First-principles data

At the r²SCAN level, Au on Si's site with added H near the interface of SiO2 on Si0.75Ge0.25(001) strained to Si (at a depth of 3.6 Å in the Si0.75Ge0.25 from interface 1) (remark: one site in one model; not checked against measurements) shows a binding energy (positive if bound) relative to interstitial H 8.3 Å into the Si0.75Ge0.25 (Fermi level at the VBM of Si0.75Ge0.25) of 1.10 eV, a binding energy (positive if bound) relative to interstitial H 8.3 Å into the Si0.75Ge0.25 (Fermi level at mid-gap of Si0.75Ge0.25) of 1.16 eV and a binding energy (positive if bound) relative to interstitial H 8.3 Å into the Si0.75Ge0.25 (Fermi level at the CBM of Si0.75Ge0.25) of 0.88 eV.